## BaO₆SrTi₂ [#8]
PBE+U results
calculated largest gap near E_F: 2.454 eV
calculated energy gap between occupied and unoccupied states: 2.454 eV
expt.: Ba0.5Sr0.5TiO3 (alloy, Pm-3m): optical gap 3.96 eV (film)